r2SCAN with HSE06 band edges gives interstitial hydrogen in trirutile lithium hexafluorogermanate a ZPL position for hole capture by a center of charge -1 of 6.17 eV, a relaxation energy for hole capture in charge state -1 of 3.45 eV, an emission maximum assuming radiative hole capture by a center of charge -1 of 2.72 eV and a FWHM at 300 K of the luminescence from hole capture by a centre of charge -1 of 1.23 eV.